Calculated properties

Formula  Symmetry  System  Theory  Result  experiment
Rb5AuSe3  P-62m  on the lattice of Rb5AgSe3  revPBE+D3(BJ)  calculated band gap 0.80 eV  -
B2 ZrRu  Pm3̄m, cubic  pressure: 10 GPa  DFT (PBEsol)  density of states within about 0.2 eV of the Fermi level 0.294 states/eV per atom; mean Fermi velocity 6.821 10⁵ m/s; melting point 2666 K  ZrRu (CsCl type, Pm-3m) at ambient pressure: melting point 2100 °C